Computed values

reaction Ta(CH3C(CH2)(CH3)N)* → Ta* + CH3C(CH2)(CH3)N* on N-terminated ε-TaN(10-11) by RPBE//rev-vdW-DF2 (remark: this method puts whole depositions too far uphill) → reaction energy for separately adsorbed reactants and products 0.80 eV
reaction Al(CH3CH(CH2)CH3)(iPr-amd)* → Al(iPr-amd)* + CH3CH(CH2)CH3* on Al/Ni-terminated NiAl(110), iPr-amd: N,N'-diisopropylacetamidinate by r²SCAN+rVV10//rev-vdW-DF2 (remark: this method puts whole depositions too far uphill) → reaction energy for separately adsorbed reactants and products 0.30 eV
dissociation of adsorbed Al(N(CH3)2)(C2H5) into adsorbed Al(N(CH3)2) and C2H5 on Al-terminated Al3Ta(110) by r²SCAN+rVV10//rev-vdW-DF2 (remark: this method puts whole depositions too far uphill) → reaction energy for separately adsorbed reactants and products 0.96 eV
Cu(100), with half a layer of Cl in fourfold hollows (c(2×2)), reaction BuSH → SBu* + H* (by S-H scission, on the surface's metal atoms; BuSH = butanethiol), 1.01 nm² cell by optB88-vdW//r²SCAN+rVV10 (remark: not checked against measurements; other bonds change too) → ΔE, separated reactants → adsorbed products 0.63 eV
cleavage of hydrogen from surface-bound CH3NH, with CH2NH and H both staying adsorbed, on Mo5Si3(110) terminated by silicon by rev-vdW-DF2 (remark: not checked against measurements) → reaction energy for separately adsorbed reactants and products 0.01 eV
dissociation of Al(Me-amd)Cl* into Al(Me-amd)* and Cl* on Al/Ir-terminated IrAl(110), Me-amd: N,N'-dimethylacetamidinate by optB88-vdW//rev-vdW-DF2 (remark: this method puts whole depositions too far uphill) → reaction energy for separately adsorbed reactants and products 0.30 eV
ligand-elimination step MoH* + H* → Mo* + H2* on Mo(111) by optB88-vdW//rev-vdW-DF2 (remark: this method puts whole depositions too far uphill) → reaction energy for separately adsorbed reactants and products 0.96 eV
native cobalt oxide, modelled as wurtzite CoO(0001) with 5.7 bridging OH/nm², reaction O-H* + Ru(EtCp)2 → O-Ru(EtCp)* + EtCpH (Ru(EtCp)2 = bis(ethylcyclopentadienyl)ruthenium), lateral cell area: 1.40 nm² by r²SCAN+rVV10 (remark: not checked against measurements) → ΔE, separated reactants → adsorbed products 0.15 eV, overall reaction energy, separated reactants to separated products 1.14 eV, desorption energy E_des of the gas-phase product 0.99 eV